Simulation summary

PET-OMAD-S+D3(BJ) (machine-learned potential) run on magnesium cadmium zinc selenide MgCd3Zn2Se6 in P3m1 (remark: without LO-TO splitting) finished: highest optical phonon frequency at Γ = 319 cm^-1
LDA run on cesium thallium chloride Cs2TlCl5 in I4mm (remark: without LO-TO splitting) finished: highest optical phonon frequency at Γ = 280 cm^-1